1. FeCo₂F₆ (P3̄1m), Al replacing Co, 1 in every 6 substituted: r2SCAN meta-GGA (remark: doubtful: the cells may differ in a second way, such as a distortion that only some of them made, so their differences needn't come from the stated change) near-Fermi-level density of states (DOS, window half-width ≈ 0.4 eV) 0.327 states/eV per atom, spin polarisation in the vicinity of the Fermi level -14.39 %
2. La₆CN₂O₃ (C2/m), neutral native La interstitial, 36-site supercell: DFT (PBEsol) near-Fermi-level density of states (DOS, window half-width ≈ 0.4 eV) 0.330 states/eV per atom
3. HfTa₃V₈ (P3m1), neutral Ta-on-vanadium antisite defect (site 3 of 4), 36-site supercell: r2SCAN meta-GGA near-Fermi-level density of states (DOS, window half-width ≈ 0.4 eV) 1.154 states/eV per atom
4. TaNbV₂O₆ (R3), W replacing Ta, 1 in every 4 substituted: r2SCAN meta-GGA near-Fermi-level density of states (DOS, window half-width ≈ 0.4 eV) 0.233 states/eV per atom, spin polarisation in the vicinity of the Fermi level -54.16 %, total magnetization of the cell 15 Bohr magnetons, maximum local spin moment 2.136 Bohr magnetons
5. Hf2MoPd (Fm-3m), neutral Hf-on-Mo antisite, 32-atom cell: DFT (PBEsol) near-Fermi-level density of states (DOS, window half-width ≈ 0.4 eV) 0.617 states/eV per atom
6. HfTiIr₂Co₂Zn₂ (P4̄m2), neutral Ir vacancy defect, 32-site supercell: r2SCAN meta-GGA near-Fermi-level density of states (DOS, window half-width ≈ 0.4 eV) 0.350 states/eV per atom
7. Hf2V3Rh (R-3m): r2SCAN meta-GGA (remark: doubtful: the average over energy may be far from the value at the Fermi level itself, and can even change the other way) near-Fermi-level density of states (DOS, window half-width ≈ 0.4 eV) 0.789 states/eV per atom
8. Pt₂Si (I4/mmm), Re replacing Pt, 1 in every 16 substituted: DFT-LDA near-Fermi-level density of states (DOS, window half-width ≈ 0.4 eV) 0.275 states/eV per atom
9. Pd6SnSb2 (P-62m): r2SCAN meta-GGA (remark: doubtful) near-Fermi-level density of states (DOS, window half-width ≈ 0.4 eV) 0.367 states/eV per atom
10. Al2PAs (C2/m), neutral P vacancy, 32-atom cell: DFT (PBEsol) near-Fermi-level density of states (DOS, window half-width ≈ 0.4 eV) 0.172 states/eV per atom
11. BaCu₂Al₃ (P6/mmm), Pd replacing Cu, 1 in every 12 substituted: r2SCAN meta-GGA near-Fermi-level density of states (DOS, window half-width ≈ 0.4 eV) 0.358 states/eV per atom
12. ThPo₂Br₂ (C2/m): N12 (remark: doubtful) near-Fermi-level density of states (DOS, window half-width ≈ 0.4 eV) 0.191 states/eV per atom
13. TiSbTe (C2/m): r2SCAN meta-GGA (remark: doubtful: the average over energy may be far from the value at the Fermi level itself, and can even change the other way) near-Fermi-level density of states (DOS, window half-width ≈ 0.4 eV) 0.252 states/eV per atom
14. Ta₂Ti₂Cu₃ (P3m1): DFT (PBEsol) near-Fermi-level density of states (DOS, window half-width ≈ 0.4 eV) 1.033 states/eV per atom, polycrystalline shear modulus in the Voigt-Reuss-Hill approximation 73.48 GPa, isotropic Young's modulus in the Voigt–Reuss–Hill (VRH) scheme 193.1 GPa, maximum phonon frequency at Γ (simulation cell) 340.4 1/cm, formation energy referenced to the P6/mmm phases of Ta₄Cu₃ and Ti₄Cu₃ -4.496 meV/atom, polycrystalline Poisson's ratio ν (Hill average) 0.314
15. Au₂Ag₈In (C2/m): DFT (PBEsol) near-Fermi-level density of states (DOS, window half-width ≈ 0.4 eV) 0.269 states/eV per atom
16. Zr2Cu2GeSiP2 (P-4m2), neutral Zr interstitial, 32-atom cell: r2SCAN+SOC near-Fermi-level density of states (DOS, window half-width ≈ 0.4 eV) 0.264 states/eV per atom